compound & case & theory & remark & infrared band strength per cell for out-of-plane polarisation [km/mol] \\
\hline
clean Si(111)-2×2 with adatoms & band of the Si-H stretch of SiH bonded to four Si (one mode per cell) at the reacting site after the step SiH4(g) → SiH3* + H* (at an adatom and the nearest rest atom (bare Si and bare Si)), cell area 1.5 nm² & r²SCAN+rVV10 & not checked against measurements; this method's intensities are noisy on Si and Ge, and weak ones by twofold or more; the product may have lower forms & 52 \\
α-cristobalite SiO2(101) with 4.9 single silanols per nm² & band of the rock of CH3 bonded to Si (the highest in wavenumber of 4 such; one mode per cell) at the reacting site after the step O-H* + SiMe3Cl → O-SiMe2Cl* + CH4, 1.6 nm² cell & rev-vdW-DF2 & not checked against measurements; the product may have lower forms & 0.0 \\